RPBE//rev-vdW-DF2 predicts that the surface reaction SiCl4(a) → SiCl3(a) + Cl(a) on the Si termination of TaSi2(10-12) in the presence of 11.8 preadsorbed Si atoms per nm² (1.53 nm² cell) (remark: DFT didn't follow the whole path; it binds differently on the clean surface) has a transition-state energy relative to that on the clean surface, both referenced to the gas phase of -0.09 eV. RPBE//rev-vdW-DF2 predicts that the reaction SiHI2* → SiI2* + H* on Si-terminated Mo3Si(110) precovered with 14.8 N per nm² (1.35 nm² cell) (remark: the layer has a lower arrangement that the search missed; the surface itself rearranges; counts from the reactant's rearranged layer; the top may be too high, as its layer is in a higher form than the reactant's; may include a further rebuilding of the surface; the top lies below the separated reactants or products) has a transition-state energy relative to that on the clean surface, both referenced to the gas phase of 0.59 eV. rev-vdW-DF2 gives the reaction Co(tmeda)Cl2* → Co(tmeda)Cl* + Cl* on Co/Si-terminated CoSi(100) precovered with 5.1 CH3 per nm² (1.56 nm² cell, tmeda: tetramethylethylenediamine) (remark: this method missed its lab check on clean surfaces' barriers; the barrier may be too high, as the path starts above the reactants' lowest state; the clean surface was searched harder than the layer; it binds differently on the clean surface) a transition-state energy relative to that on the clean surface, both referenced to the gas phase of 2.54 eV. optB88-vdW//rev-vdW-DF2 gives SiHCl3* → SiHCl2* + Cl* on the Si-terminated tetragonal MoSi2(112) surface with 8.1 CO/nm² preadsorbed (1.24 nm² cell) (remark: the same calculation in rev-vdW-DF2 missed its lab check on clean surfaces' barriers; the layer has a lower arrangement that the search missed; the barrier may be too high, as the path starts above the reactants' lowest state; the surface itself rearranges; counts from the reactant's rearranged layer; the top may be too high, as its layer is in a higher form than the reactant's; may include a further rebuilding of the surface; a lower path, on which other bonds change too, may exist; it binds differently on the clean surface) a transition-state energy relative to that on the clean surface, both referenced to the gas phase of 0.83 eV. RPBE//rev-vdW-DF2 gives the reaction Al(C2H5)3* → Al(C2H5)2* + C2H5* on Al/Ni-terminated NiAl(110) precovered with 1.2 iPr-amd per nm² (1.64 nm² cell, iPr-amd: N,N'-diisopropylacetamidinate) (remark: an earlier saddle may be higher; the clean surface's cell may differ in width) a transition-state energy relative to that on the clean surface, both referenced to the gas phase of 2.06 eV. rev-vdW-DF2 predicts that the reaction Ir(MeCp)(cod)* → Ir(cyclo[C(CH2)CHCHCHCH])(cod)* + H* on Ir(111) precovered with 3.7 NH per nm² (1.61 nm² cell, cod: 1,5-cyclooctadiene) (remark: this method missed its lab check on clean surfaces' barriers; the layer has a lower arrangement that the search missed; the search may have missed a lower arrangement of the layer; it binds differently on the clean surface) has a transition-state energy relative to that on the clean surface, both referenced to the gas phase of 0.82 eV. optB88-vdW//rev-vdW-DF2 gives the reaction Me-amd* → CH3NC(CH3)NCH2* + H* on Ru(10-15) precovered with 17.7 Si per nm² (1.35 nm² cell, Me-amd: N,N'-dimethylacetamidinate) (remark: the same calculation in rev-vdW-DF2 missed its lab check on clean surfaces' barriers; the surface itself rearranges; the layer is metastable; a lower path, on which other bonds change too, may exist) a transition-state energy relative to that on the clean surface, both referenced to the gas phase of 1.36 eV. optB88-vdW//rev-vdW-DF2 gives the reaction Rh(C2H4)2(acac)* → Rh(CH3C(O)CHC(CH2)O)(C2H4)2* + H* on Rh(111) precovered with 10.2 O per nm² (1.57 nm² cell, acac: acetylacetonate) (remark: the same calculation in rev-vdW-DF2 missed its lab check on clean surfaces' barriers; it binds differently on the clean surface) a transition-state energy relative to that on the clean surface, both referenced to the gas phase of 1.45 eV. r2SCAN+rVV10//rev-vdW-DF2 gives the reaction AlH3(N(CH3)3)* → AlH2(N(CH3)3)* + H* on Al-terminated θ-CuAl2(001) precovered with 1.1 hfac per nm² (1.83 nm² cell, hfac: hexafluoroacetylacetonate) (remark: the same calculation in rev-vdW-DF2 missed its lab check on clean surfaces' barriers; the clean surface's cell may differ in width) a transition-state energy relative to that on the clean surface, both referenced to the gas phase of -0.53 eV. optB88-vdW//rev-vdW-DF2 predicts that the reaction Co(iPr-dad)2* → Co(CH3CH(CH3)NCHCNCH(CH3)CH3)(iPr-dad)* + H* on Si-terminated CoSi2(111) precovered with 6.1 Co per nm² (1.49 nm² cell, iPr-dad: 1,4-diisopropyl-1,4-diazabutadiene) (remark: the same calculation in rev-vdW-DF2 missed its lab check on clean surfaces' barriers; it binds differently on the clean surface) has a transition-state energy relative to that on the clean surface, both referenced to the gas phase of -2.53 eV. optB88-vdW//rev-vdW-DF2 predicts that the reaction Ti(CH3)2Cp2* → Ti(cyclo[CCHCHCHCH])(CH3)2(Cp)* + H* on Si-terminated C54-TiSi2(111) precovered with 5.5 I per nm² (1.82 nm² cell) (remark: the same calculation in rev-vdW-DF2 missed its lab check on clean surfaces' barriers; the surface itself rearranges; the layer rearranges into a higher form than its reference, and a lower one may exist; the clean surface was searched harder than the layer) has a transition-state energy relative to that on the clean surface, both referenced to the gas phase of 0.54 eV. RPBE//rev-vdW-DF2 gives Nb(CH3)3Cl2* → Nb(CH3)3Cl* + Cl* on I-precovered, Si-terminated NbSi2(10-12) (5.2 I/nm²) (1.53 nm² cell) (remark: the surface itself rearranges; the layer rearranges into a higher form than its reference, and a lower one may exist; it binds differently on the clean surface) a transition-state energy relative to that on the clean surface, both referenced to the gas phase of 3.35 eV. rev-vdW-DF2 predicts that MoBr4(ads) → MoBr3(ads) + Br(ads) on Mo(110) at a Zn precoverage of 14.3 nm⁻² (1.12 nm² cell) (remark: this method missed its lab check on clean surfaces' barriers; the clean surface's value is doubtful) has a transition-state energy relative to that on the clean surface, both referenced to the gas phase of 4.50 eV. rev-vdW-DF2 gives the reaction Si2H6* + F* → SiH3SiH2* + HF* on Si-terminated MnP-type RhSi(011) (axes b < a < c) precovered with 10.1 F per nm² (1.58 nm² cell) (remark: this method missed its lab check on clean surfaces' barriers; the layer has a lower arrangement that the search missed; the barrier may be too high, as the path starts above the reactants' lowest state; the surface itself rearranges; the layer rearranges into a lower form than its reference; may include a further rebuilding of the surface; a lower path, on which other bonds change too, may exist; the clean surface was searched harder than the layer; the clean surface's value is doubtful) a transition-state energy relative to that on the clean surface, both referenced to the gas phase of 2.17 eV. r2SCAN+rVV10//rev-vdW-DF2 gives the reaction Al(CH3)2Cl* → Al(CH3)Cl* + CH3* on Al/Sc-terminated Al3Sc(111) precovered with 8.6 CH3 per nm² (1.16 nm² cell) (remark: the same calculation in rev-vdW-DF2 missed its lab check on clean surfaces' barriers; it binds differently on the clean surface) a transition-state energy relative to that on the clean surface, both referenced to the gas phase of 2.61 eV. r2SCAN+rVV10//rev-vdW-DF2 gives the reaction AlH3(N(CH3)3)* → AlH2(N(CH3)3)* + H* on Al-terminated RuAl(100) precovered with 2.5 (EtCp) per nm² (1.61 nm² cell) (remark: the same calculation in rev-vdW-DF2 missed its lab check on clean surfaces' barriers; the layer rearranges into a higher form than its reference, and a lower one may exist; the search may have missed a lower arrangement of the layer; the clean surface's cell may differ in width) a transition-state energy relative to that on the clean surface, both referenced to the gas phase of 0.93 eV. RPBE//rev-vdW-DF2 gives the reaction OH* → H* + O* on Si-terminated tetragonal WSi2(112) precovered with 14.5 O per nm² (1.24 nm² cell) (remark: the layer has a lower arrangement that the search missed; the surface itself rearranges; the layer rearranges into a lower form than its reference; may include a further rebuilding of the surface) a transition-state energy relative to that on the clean surface, both referenced to the gas phase of 0.36 eV. rev-vdW-DF2 gives adsorbed HCl splitting into Cl* and H* on the Al/Rh-terminated RhAl (110) facet precovered with 8.9 O per nm² (1.01 nm² cell) (remark: this method missed its lab check on clean surfaces' barriers; the saddle has no imaginary mode on a rigid slab; the surface itself rearranges; may include a further rebuilding of the surface; the clean surface's value is doubtful) a transition-state energy relative to that on the clean surface, both referenced to the gas phase of -0.15 eV. optB88-vdW//rev-vdW-DF2 predicts that the reaction Ni(iPr-dad)2* → Ni(iPr-dad)* + iPr-dad* on Ni/Si-terminated NiSi(111) precovered with 3.9 CH3 per nm² (1.54 nm² cell, iPr-dad: 1,4-diisopropyl-1,4-diazabutadiene) (remark: the same calculation in rev-vdW-DF2 missed its lab check on clean surfaces' barriers; the clean surface's value is doubtful; DFT didn't follow the whole path; it binds differently on the clean surface) has a transition-state energy relative to that on the clean surface, both referenced to the gas phase of 2.21 eV. optB88-vdW//rev-vdW-DF2 predicts that H elimination from adsorbed SiH3CH3 to adsorbed SiH2CH3 on Si-terminated PtSi(011) (lattice axes b < a < c) carrying 15.8 preadsorbed Si/nm² (1.58 nm² cell) (remark: the same calculation in rev-vdW-DF2 missed its lab check on clean surfaces' barriers; the surface itself rearranges; the search may have missed a lower arrangement of the layer; it binds differently on the clean surface) has a transition-state energy relative to that on the clean surface, both referenced to the gas phase of 0.32 eV. r2SCAN+rVV10//rev-vdW-DF2 predicts that the reaction Ni(CH2CHCH2)2* → Ni(CH2CHCH2)(CH2CCH2)* + H* on Si-terminated NiSi2(111) precovered with 15.6 Ni per nm² (1.15 nm² cell) (remark: the same calculation in rev-vdW-DF2 missed its lab check on clean surfaces' barriers; it binds differently on the clean surface) has a transition-state energy relative to that on the clean surface, both referenced to the gas phase of -0.22 eV. optB88-vdW//rev-vdW-DF2 gives the reaction Si2H6* + F* → SiH3SiH2* + HF* on Ru/Si-terminated CsCl-type RuSi(110) precovered with 12.3 F per nm² (0.97 nm² cell) (remark: the same calculation in rev-vdW-DF2 missed its lab check on clean surfaces' barriers; the layer has a lower arrangement that the search missed; the surface itself rearranges; the layer rearranges into a lower form than its reference; may include a further rebuilding of the surface; only an estimate, as no saddle converged; it binds differently on the clean surface) a transition-state energy relative to that on the clean surface, both referenced to the gas phase of 2.50 eV.